Computed values

r2SCAN+rVV10 gives a bilayer of α-In2Se3-type Ga2Se3 (fourfold side down) sliding from AbBcA BaAcB to AbBcA CbBaC stacking (sites lettered from the bottom, anions in capitals) (remark: not checked against measurements; a change to the β form may be easier than sliding) a sliding barrier (out of AbBcA BaAcB stacking) of 16.47 meV per unit cell, a sliding barrier per area (out of AbBcA BaAcB stacking) of 1.334 meV/Å² and a sliding barrier (out of AbBcA CbBaC stacking) of 14.69 meV per unit cell.
r2SCAN-D4/SMD//B3LYP-D4 predicts that the aqueous cleavage of the Si-O bond of Si(NH2)2(OH)-OSiH3 (a cluster model of silicon oxynitride) by acid hydrolysis with H3O⁺ (3 further explicit waters, etchant at 1 mol/L, associative path) (remark: this method missed its lab check; probably overstates the barrier, as another protonated group would leave first) has a Gibbs energy barrier at 25 °C (largest rise from the reactants or any minimum reached first) of 58.4 kJ/mol and a log10 of the Eyring rate per bond in s⁻¹ (25 °C, 1 mol/L of etchant) of 2.6.
rev-vdW-DF2 gives the surface reaction Me-amd(ads) + NH₃(ads) → HMe-amd(ads) + NH₂(ads) on Ru(10-15) (HMe-amd: N,N'-dimethylacetamidine, Me-amd: N,N'-dimethylacetamidinate) (remark: not checked against measurements) a reaction energy (each species adsorbed separately) of -0.18 eV.
HSE06 on r2SCAN geometries predicts that a Zn atom (with a share of the trapped electrons; neighbours O at 1.95, 1.98 and 2.10 Å; nearest metal Zn at 2.51 Å; 1.63 Å from the defect) at an O vacancy (charge 0; the missing O was bonded to 2 In and 2 Zn; nearest metals Zn at 1.6 Å, In at 2.0 Å, Zn at 2.2 Å, In at 2.6 Å and Zn at 2.7 Å) in amorphous In-Zn oxide (In:Zn = 1:3) (remark: such values missed their lab check; a learned potential made the glass; it may ionize in a larger cell) has a quadrupole coupling C_Q of ⁶⁷Zn of 14.9 MHz and a field-gradient asymmetry η of 0.53.
ωB97M-V//ωB97X-D3(BJ) gives the dissociation of Si₂HCl₅⁺ into SiCl₃ and SiHCl₂⁺ in the gas phase (parent molecule: pentachlorodisilane) (remark: not checked against measurements) a dissociation energy at 0 K of 1.30 eV.
RPBE//r2SCAN+rVV10 gives the etch step (*N)3Si(NH2) + HF(g) + H2O(g) → (*N)3SiF + H2O(g) + NH3(g) (HF replacing NH2, with H2O as the proton's relay) on amorphous Si₃N₄ slab bearing 4.3 NH₂ and 4.3 NH per square nanometer of surface (at the Si atom initially coordinated to four N atoms at 1.72, 1.75, 1.77 and 1.77 Å, breaking the 1.72 Å bond, 1.16 nm² supercell) (remark: not checked against measurements; its edge-sharing tetrahedra may be unusually reactive; one patch of a glass that a learned potential made; one site of one small amorphous model; the surface is metastable, as it has a lower form) a reaction energy (from the separated reactants to the separated products) of -1.18 eV, a reaction energy (from the separated reactants to the adsorbed products, before desorption) of -1.41 eV and a desorption energy of both gaseous products of 0.23 eV.
ωB97X-D3(BJ) gives the product complex of the gas-phase protolysis Al(CH3CH(CH3)O)(CH3)2 + HI → Al(CH3)2I + CH3CH(CH3)OH (in the singlet electronic state) a Al-O distance (bond that the reaction breaks) of 1.95 Å, a Al-O Mayer bond order (bond that the reaction breaks) of 0.50, a H-I distance (bond that the reaction breaks) of 3.66 Å, a H-I Mayer bond order (bond that the reaction breaks) of 0.00, a Al-I distance (bond that the reaction forms) of 2.54 Å and a Al-I Mayer bond order (bond that the reaction forms) of 0.95.
HSE06 on r2SCAN geometries gives an O atom (bonded to 2 In and 1 Ga; 3.28 Å from the defect) at interstitial H (charge -1; as H on metal; nearest metals Ga at 1.8 Å, In at 2.0 Å, In at 2.7 Å, In at 3.1 Å and In at 3.4 Å) in In-Ga-O in the amorphous phase (In:Ga at. ratio 1:1) (remark: such values missed their lab check; a learned potential made the glass; usually not the lowest form at this charge; includes a lasting rearrangement of the glass) a quadrupole coupling C_Q of ¹⁷O of 5.96 MHz.
r2SCAN-D4//ωB97X-D3(BJ) predicts that the gas-phase dissociative electron attachment e⁻ + GaH2(OSiMe3) → GaH2 + OSiMe3⁻ (remark: not checked against measurements) has a thermochemical threshold energy at 0 K of 1.78 eV.
r²SCAN gives a Ga atom (bonded to 4 O; 3.43 Å from the defect) at an O vacancy (charge 0; the missing O was bonded to 1 In and 2 Ga; nearest metals Ga at 1.4 Å, Ga at 2.0 Å, In at 2.1 Å, Ga at 3.4 Å and Ga at 3.4 Å) in In-Ga-O in the amorphous phase (In:Ga at. ratio 1:2) (remark: not checked against measurements; a learned potential made the glass; with the core hole its sign may differ) an initial-state Ga 1s binding-energy shift (relative to its element's mean in the defect-free film) of 0.42 eV and an initial-state Ga 1s binding-energy shift (relative to the same atom without the defect) of 0.27 eV.
rev-vdW-DF2 predicts that the formation of MoO(NH₂)* and H₂O* from MoO(NH₂)(OH)* and H* on the (001) facet of β-Mo₂N terminated by both molybdenum and nitrogen (remark: this method missed its lab check; the saddle is only one stage's, and another may be higher; a much lower path may exist; DFT didn't follow the whole path) has an activation barrier from the separately adsorbed reactants of 1.72 eV.
r²SCAN predicts that the molybdenum–vacancy pair moving on the nickel sublattice in MnP-type NiSi (Pnma) (path: the lowest for long-range travel along one line) (remark: a rival form or path lies close; not checked against measurements) has a lowest principal value of the saddle's elastic dipole less the ground state's orientation average (positive if it expands the crystal) of 3.3 eV, a middle principal value of the saddle's elastic dipole less the ground state's orientation average (positive if it expands the crystal) of 10.9 eV and a highest principal value of the saddle's elastic dipole less the ground state's orientation average (positive if it expands the crystal) of 15.4 eV.
RPBE ΔSCF on r2SCAN+rVV10 geometries gives a C atom (bonded to H, 2 C and Ru; one of 5 alike) of intact adsorbed (benzene)(1,3-cyclohexadiene)ruthenium on bare TiN (100) substrate (0.86 nm⁻² coverage) (remark: its lab check passed, but had no case like this; partly dissociated, with a bond stretched by over 18%) a core-level C 1s binding energy (from the Fermi level, calibrated to one measured line) of 284.48 eV.
PBEsol on rescaled r2SCAN geometries predicts that F at a vacancy trap on the N sublattice of tetragonal titanium aluminum nitride TiAlN₂ (I4₁/amd) (F next to 3 Al and 3 Ti, including the vacancy's formation, F taken from F2 gas, removed N referred to the pure element) (remark: not checked against measurements) has a solution energy (without zero-point energy) of 0.19 eV and a solution energy (with zero-point energy from r2SCAN) of 0.21 eV.
r2SCAN+rVV10 gives an O atom (in C3H7AlO; bonded to C and Al) of the adsorbed product of the step O-H* + O-AlMe(OiPr)* → (O)2Al(OiPr)* + CH4 (earlier: AlMe2(OiPr) monomer binds at O-H and loses Me as CH4) on hydroxylated α-Al2O3(0001), with 15.3 bridging OH per nm² (coverage 0.73 per nm²) (remark: the product may have lower forms) a bond length O-C of 1.41 Å, a bond length O-Al of 1.69 Å and a height above the adsorbate-free surface's top heavy atom of 2.7 Å.
ωB97M-V without VV10//ωB97X-D3(BJ) gives gaseous Ti(OEt)2 (name: diethoxotitanium) a dipole moment of 0.34 D.